Calculations on sodalite-type Ca₄Al₆O₁₃ (-3% biaxial strain in the (001) plane) with PET-MAD-S 1.6 (machine-learned potential) yield a strain energy of 11.17 meV atom⁻¹ and an avg. in-plane stress (+ = tension) of -4.075 GPa.

Calculations on Fe₃Pt₃PdNi₅ [Pm] (+1% uniaxial strain along [100]) with PET-OMat-S (machine-learned potential) yield a strain energy of 0.825 meV atom⁻¹ and a longitudinal stress in uniaxial tension (+) or compression (−) of 2.023 GPa.

Calculations on MnFeNi₆ [Cmmm] (+3% biaxial strain in the (001) plane) with MEAM (force field) yield a strain energy of 13.52 meV atom⁻¹ and an avg. in-plane stress (+ = tension) of 6.211 GPa.

With GGA-PBE, we obtain for Cd₄HfSnO₈ [P2/m] (-1% biaxial strain in the (010) plane) a strain energy of 2.289 meV atom⁻¹ and an avg. in-plane stress (+ = tension) of -2.553 GPa.

Calculations on CoPdNi2Si8 [Cm] (+0.8% biaxial strain in the (001) plane) with MACE-MPA-0 (machine-learned potential) yield a strain energy of 0.858 meV atom⁻¹ and an avg. in-plane stress (+ = tension) of 1.228 GPa.

Calculations on MgSnAs₂ [R3m] (+1.5% uniaxial strain along [11-20], other dimensions held) with GGA-PBEsol yield a strain energy of 1.501 meV atom⁻¹ and a longitudinal stress in uniaxial tension (+) or compression (−) of 1.169 GPa.

Calculations on CuPt-ordered In₀.₅Ga₀.₅As [R3m] (-1% biaxial strain in the (0001) plane) with GGA-PBE yield a strain energy of 1.970 meV atom⁻¹ and an avg. in-plane stress (+ = tension) of -1.202 GPa.

With rigid-ion Morse (force field), we obtain for ordered Sr₀.₅Ca₀.₅TiO₃ [P4mm] (+3.6% biaxial strain in the (001) plane, other dimensions held) (remark: doubtful) a strain energy of 33.14 meV atom⁻¹ and an avg. in-plane stress (+ = tension) of 11.38 GPa.

Calculations on 4H-Ge [P63/mmc] (+2% biaxial strain in the (0001) plane, other dimensions held) with GFN1-xTB (tight binding) yield a strain energy of 9.512 meV atom⁻¹ and an avg. in-plane stress (+ = tension) of 2.949 GPa.

Calculations on ordered Cd₀.₅Zn₀.₅O [Pmc2₁] (+2.25% biaxial strain in the (010) plane, other dimensions held) with PET-OMat-S (machine-learned potential) yield a strain energy of 9.956 meV atom⁻¹ and an avg. in-plane stress (+ = tension) of 4.678 GPa.

Calculations on CuO₂ [Fd3̄m] (+2% biaxial strain in the (001) plane) with SevenNet-l3i5 (machine-learned potential) yield a strain energy of 1.481 meV atom⁻¹ and an avg. in-plane stress (+ = tension) of 1.087 GPa.

With MACE-MPA-0+D3(BJ) (machine-learned potential), we obtain for ordered Mg₀.₂₅Cd₀.₇₅Se [Amm2] (+1.5% uniaxial strain along [100]) a strain energy of 0.682 meV atom⁻¹ and a longitudinal stress in uniaxial tension (+) or compression (−) of 0.515 GPa.

Calculations on cubic La₂O₃ (+0.8% biaxial strain in the (111) plane) with PET-MAD-S 1.6 (machine-learned potential) yield a strain energy of 1.183 meV atom⁻¹ and an avg. in-plane stress (+ = tension) of 1.315 GPa.

With GGA-PBE, we obtain for Sr₂TiNbO₆ [P4/mmm] (-1% biaxial strain in the (001) plane) a strain energy of 3.339 meV atom⁻¹ and an avg. in-plane stress (+ = tension) of -3.919 GPa.

Calculations on B1 AlN (+2% biaxial strain in the (111) plane) with r²SCAN yield a strain energy of 15.18 meV atom⁻¹ and an avg. in-plane stress (+ = tension) of 14.22 GPa.

With GFN1-xTB (tight binding), we obtain for diamond (C) (-1% uniaxial strain along [110]) a strain energy of 2.118 meV atom⁻¹ and a longitudinal stress in uniaxial tension (+) or compression (−) of -12.27 GPa.

Calculations on a sheet of CuAlPBr (+1% biaxial strain in its plane) with MACE-MPA-0 (machine-learned potential) yield a strain energy of 0.701 meV atom⁻¹ and an average in-plane stress σ_2D (+ tensile, − compressive) of 0.348 N/m.

With GGA-PBEsol, we obtain for ordered Sc₀.₅Al₀.₅N [C2/m] (-0.8% biaxial strain in the (010) plane) a strain energy of 2.062 meV atom⁻¹ and an avg. in-plane stress (+ = tension) of -4.295 GPa.

With GGA-PBE, we obtain for PtAgCu₂ [R3̄m] (+0.8% uniaxial strain along [0001]) (remark: doubtful) a strain energy of 0.505 meV atom⁻¹.

Calculations on GeSi3C3Sn [Pm] (-0.75% uniaxial strain along [001]) with PET-OMat-S (machine-learned potential) yield a strain energy of 0.674 meV atom⁻¹ and a longitudinal stress in uniaxial tension (+) or compression (−) of -2.059 GPa.

Calculations on GaP [R3̄m] (+3.6% biaxial strain in the (0001) plane) with MACE-MPA-0 (machine-learned potential) yield a strain energy of 25.62 meV atom⁻¹ and an avg. in-plane stress (+ = tension) of 4.884 GPa.

Calculations on ordered Mo₀.₅W₀.₅O₃ [P4mm] (-1.2% biaxial strain in the (110) plane) with CHGNet 0.3.0 (machine-learned potential) (remark: doubtful: the cells may differ in a second way, such as a distortion that only some of them made, so their differences needn't come from the stated change) yield a strain energy of 5.116 meV atom⁻¹.

Calculations on SnSi5 [I-4m2] (-2.4% uniaxial strain along [100]) with GGA-PBEsol yield a strain energy of 5.598 meV atom⁻¹ and a longitudinal stress in uniaxial tension (+) or compression (−) of -3.351 GPa.

With optB88-vdW, we obtain for t-ZrO₂ (+3.6% biaxial strain in the (001) plane) a strain energy of 47.22 meV atom⁻¹ and an avg. in-plane stress (+ = tension) of 17.39 GPa.